Calculated properties

Formula, Space group, System, Theory, r²SCAN adhesion energy per unit area on ruthenium (0001) [J m-2]
Ho5Ni2Sb, No. 140, "partner: Ru(0001), face: (1 1 0)", r²SCAN, 3.19